- Pd8Pt2Sn (space group C2/m): DFT (r2SCAN) Pd-4d N(E_F) per eV per Pd atom 1.03, Pt-5d N(E_F) per eV per Pt atom 1.59, Sn-5s N(E_F) per eV per Sn atom 0.084, Sn-5p N(E_F) per eV per Sn atom 0.20
- tetragonal Zn2Rh3W (space group No. 123): DFT (r2SCAN) ε_2 at 3 eV excluding the intraband (Drude) term 16, ε_2 at 5 eV excluding the intraband (Drude) term 9.0
- orthorhombic MoAcO3 (space group No. 74): r²SCAN+U modulus of the Mo atomic spin moment with SO coupling 1.66 μ_B
- tetragonal ordered LaCu2Sn0.5Ge1.5 (space group No. 115): DFT (r2SCAN) ε_2 at 0.5 eV excluding the intraband (Drude) term 59, ε_2 at 0.75 eV excluding the intraband (Drude) term 27, ε_2 at 1 eV excluding the intraband (Drude) term 17, ε_2 at 1.25 eV excluding the intraband (Drude) term 15, ε_2 at 1.5 eV excluding the intraband (Drude) term 16, ε_2 at 2 eV excluding the intraband (Drude) term 18